Calculated properties

At the rev-vdW-DF2 level, SiF2I on the Si/Ti-terminated C54 TiSi2(131) surface (a < b < c setting) shows a shortest interfacial Si–Ti bond, adsorbate Si to surface Ti of 2.53 angstrom, a shortest interfacial F–Ti bond, adsorbate F to surface Ti of 2.08 angstrom, a shortest interfacial I–Ti bond, adsorbate I to surface Ti of 2.83 angstrom, a d_max(F-Si) within the adsorbate of 1.76 angstrom and a d_Si–I of the adsorbed species of 2.81 angstrom.